[PBEsol ΔSCF on r²SCAN+rVV10 geometries] clean Cu2O(111) slab, surface Cu atom (bonded to O, and to N of the adsorbate; 0.4 Å below the adsorbate-free surface's top heavy atom; one of 2 alike) beside intact adsorbed HfCp(NMe2)3, coverage 0.81 per nm² (remark: its lab check passed, but had no case like this; another termination may be more stable; the surface is metastable, as it has a lower form; partly dissociated, with a bond stretched by over 18%; less sure for a transition metal in a compound): Cu 2p3/2 binding energy shift relative to the substrate peak = 0.18 eV